Calculated properties

Crystal & Symmetry & Method & Highest principal lattice thermal conductivity (LTC) at 300 K from an r2SCAN phonon BTE calculation [W/m-K] & Isotropic average of the lattice thermal conductivity tensor at 300 K without isotopic disorder (phonon Boltzmann equation, r2SCAN meta-GGA) [W/m-K] & 4-phonon to total scattering rate ratio for heat-carrying modes (phonon BTE, r2SCAN, 300 K) [%] & Phonon mean-free-path at a normalised accumulated thermal conductivity of 0.5 at 300 K (Peierls–Boltzmann equation, r²SCAN) [nm] & r2SCAN phonon thermal conductivity in the a direction at 300 K from Boltzmann transport theory [W/m-K] & Lattice contribution to the thermal conductivity along b at 300 K (Boltzmann transport, r2SCAN meta-GGA) [W/m-K] \\
\hline
tetragonal MgZn$_{2}$As$_{2}$ & P4$_{2}$/nmc & r2SCAN & 1.80 & 1.77 & 10.9 & 28.7 & 1.80 & 1.80 \\